DFT results

According to rev-vdW-DF2, AbA AbA WSSe bilayer, upper layer Se-W-S and lower layer S-W-Se (bottom to top) (under -4% biaxial strain, stacking listed bottom to top, anions in uppercase) (remark: not checked against measurements; sensitive to the choice of valence shells) has an energy difference ΔE with respect to the AbA BcB stacking order of 56.54 meV per unit cell and a vdW gap d_vdW (atomic plane to atomic plane) of 3.790 Å. At the r2SCAN on HSE06 geometries level, B on Al's site next to Y on Al's site in wurtzite AlN [P63mc] (charge -1, spin 1/2, about Cs symmetry, nucleus: Al with 4 N at 1.88 to 1.92 Å and 1 B at 2.39 Å, 2.39 Å from the atom with the most spin, mean of 2 alike) shows a Voronoi spin population of the atom of 0.073 electrons. According to ωB97M-V//ωB97X-D3(BJ), the gas-phase dissociation BMe2(CH2Ph)⁻ (rearranged) → BMe(CH2Ph) + CH3⁻ (remark: not checked against measurements; the ion is at best metastable) has a dissociation energy (T = 0 K) of 4.01 eV. According to rev-vdW-DF2, a substitutional iridium impurity on a host site 0.7 Å below the stepped (321) face of molybdenum (remark: this method missed its lab check on pure metals) has an E_sub (Ir replacing Mo, solid Ir and Mo as references) of -0.42 eV and a segregation energy E_seg with respect to the same type of site at a depth of 4.0 Å (negative if this site is favoured) of -0.66 eV. At the r2SCAN+rVV10 level, the etch step (*Si)2(*SiF)SiF + CF3(g) → (*Si)(*SiF)SiF(CF3) + *Si• (CF3• breaking the Si-Si back bond) on Si(100)-(2×1):F with one F per dimer atom (1.18 nm² surface cell) shows a change in zero-point energy from the adsorbed reactant to the transition state of -0.01 eV, a zero-point vibrational energy (ZPVE) contribution to the transition state energy relative to isolated reactants of 0.01 eV, a ΔZPE for reactant adsorption of 0.02 eV and a ZPE(product) − ZPE(separated reactants) of 0.03 eV. According to HSE06 on r2SCAN geometries, an O atom (bonded to 3 In; 2.97 Å from the defect) at interstitial H (charge -1; as H on metal; nearest metals In at 1.8 Å, In at 2.7 Å, Zn at 2.9 Å, In at 2.9 Å and Zn at 3.5 Å) in amorphous indium zinc oxide with an atomic In:Zn ratio of 1:1 (remark: such values missed their lab check; a learned potential made the glass; the structure isn't a minimum in HSE06; usually not the lowest form at this charge) has a C_Q (e²qQ/h) of ¹⁷O of 4.56 MHz. According to ωB97M-V//ωB97X-D3(BJ), the exchange reaction SiHBr3(g) + SiH4(g) → SiH2Br2(g) + SiH3Br(g) has an Eckart tunneling correction factor for the highest transition state at 100 °C of 1, an Eckart tunneling correction factor for the highest transition state at 200 °C of 1, an Eckart tunneling correction factor for the highest transition state at 300 °C of 1 and an Eckart tunneling correction factor for the highest transition state at 400 °C of 1. At the PBEsol on r2SCAN geometries level, Pd solute in Zr [P63/mmc] (remark: the same calculation in r2SCAN missed its lab check on differences between solutes) shows an equilibrium vacancy-mechanism diffusion activation energy Q, measured from its lowest-energy site of 2.93 eV. At the RPBE level, Sn [I41/amd] (white-tin-type structure, in tension along [001], other stresses relaxed) (remark: past the first instability in r2SCAN) shows a true stress in tension at 5% strain of 2.21 GPa, a true stress in tension at 7.5% strain of 2.82 GPa, a true stress in tension at 10% strain of 3.19 GPa, a true stress in tension at 12.5% strain of 3.44 GPa, a true stress in tension at 15% strain of 3.51 GPa and a true stress in tension at 17.5% strain of 3.46 GPa. According to PBE0-D3(BJ)/SMD//B3LYP-D4 with no outer waters and a literature proton hydration energy, the aqueous equilibrium [Fe(C6H5O2)(H2O)4]⁺ ⇌ [Fe(C6H4O2)(H2O)4] + H⁺ (ligand, in any protonation state: catecholate) (remark: the same calculation in ωB97M-V/SMD missed its lab check; the method's mean absolute error on like measurements is 4.1 log units) has a dissociation constant (pKa, 25 °C) of 9.2. At the transition-state theory on rev-vdW-DF2//r2SCAN+rVV10 level, the reaction SiHCl2* → SiHCl* + Cl* (decomposition of an adsorbed fragment; the group's Cl moves to a surface Ge atom that is three or more bonds from its site, and its Si atom bonds to a surface Ge atom that is two bonds from its site) at the two atoms of one dimer (Ge-SiHCl2 and Ge-H) on otherwise unpassivated Ge(001)-(2×1) (2.56 nm² surface cell) (remark: r2SCAN+rVV10 missed its lab check on barriers; a state with two lone dangling bonds may have a lower, spin-polarized form; the reference surface relaxed to a lower form) shows a log10 k (k in s⁻¹) at 300 °C of 3.7, a log10 k (k in s⁻¹) at 400 °C of 5.1 and a log10 k (k in s⁻¹) at 500 °C of 6.1. At the LAK on r2SCAN geometries level, an O atom (bonded to 1 In and 2 Ga; 2.33 Å from the defect) at an O vacancy (charge +2; the missing O was bonded to 2 In and 2 Ga; nearest metals Ga at 1.7 Å, Ga at 2.2 Å, In at 2.5 Å, In at 2.9 Å and Ga at 3.1 Å) in amorphous indium gallium oxide with an atomic In:Ga ratio of 1:5 (remark: such values missed their lab check; a learned potential made the glass; includes a lasting rearrangement of the glass) shows a C_Q (e²qQ/h) of ¹⁷O of 5.26 MHz.